Formula, Space group, Case, Functional, Remark, Formation enthalpy [eV/atom]
MgLaY, I4mm, -, r²SCAN, -, -0.05
Nb5Ir4Pd, P4/mmm, -, mBEEF, doubtful: it includes the strain energy of another functional's geometry, -0.54
NbRh, P21/m, -, GGA-PBEsol, -, -0.42
ZrMo2N3, P63/mcm, -, r²SCAN, -, -0.82
BeHfSi, P63/mmc, -, GAM, -, -0.80
Cd3BPO7, Cm, -, SevenNet-l3i5 (machine-learned potential), -, -1.78
Cs4F3Br, Pmmm, -, rMS-RPBEl, doubtful: it includes the strain energy of another functional's geometry, -2.26
V3S2, I4/mmm, "2D form, 1 layer", rev-vdW-DF2, doubtful: it includes the strain energy of another functional's geometry, -0.77
YbFe4Ge2, P42/mnm, -, HSE, doubtful: it includes the strain energy of another functional's geometry, 0.07
OsRuRh8, P2/m, -, SevenNet-0 (machine-learned potential), -, 0.04
Sc5In2Al, I4/mmm, -, r2SCAN+D3(BJ)-ATM, -, -0.40
Sr2SbNO3, Cmcm, -, DFT-LDA, doubtful: it includes the strain energy of another functional's geometry, -2.18
BaSrIn2Al2Te8, P422, -, r²SCAN, -, -1.00
TaRh2Zn, I4/mmm, -, OFR2, doubtful: it includes the strain energy of another functional's geometry, -0.59
Sr2Pb2Sb2O, I4mm, -, GGA-PBEsol, -, -0.98
Fe5Ir7, Cmmm, -, HSE, not the ground state; doubtful, -0.11
Hf2MoTi2S5Se5, Cm, -, rVV10, -, -1.17
Cs2AgBiBr6, Fm-3m, -, PBEsol+D3, doubtful: it includes the strain energy of another functional's geometry, -1.40
W5Ir4Ni, P4/mmm, -, BEEF-vdW, doubtful: it includes the strain energy of another functional's geometry, -0.18
ZnSnAsSb, I212121, -, DFT-LDA, -, -0.01
GaAl5P3Sb3, Pmm2, -, PET-MAD-S 1.6 (machine-learned potential), -, -0.43
Na2AgAsS4, I-4, -, DFT-LDA, doubtful: it includes the strain energy of another functional's geometry, -0.56
Li2MgSnSe4, Pc, -, GGA-PBEsol, -, -0.92
Mg14YSc, P4/mmm, -, PET-MAD-S 1.6 (machine-learned potential), -, -0.02
BaMgAu2Zn, I-4m2, -, GGA-PBEsol, -, -0.54
Ta5W4Zn, P4/mmm, -, HSE, doubtful: it includes the strain energy of another functional's geometry, -0.07
PtSeTe, P-3m1, "2D form, 1 layer", DFT-LDA, doubtful: it includes the strain energy of another functional's geometry, -0.30
SnSi5Ge8, Cm, -, MACE-MPA-0 (machine-learned potential), -, 0.04
Ca6HfS8, Fm-3m, -, HSE, -, -2.20
Co2Pd7Ni5, P3m1, -, HSE, doubtful: the cell isn't fully relaxed, -0.12
MnNiS4, C2/m, -, r²SCAN, doubtful: it includes the strain energy of another functional's geometry, -0.55
ZnSiSbAs, I212121, -, PET-OMAD-S (machine-learned potential), -, -0.03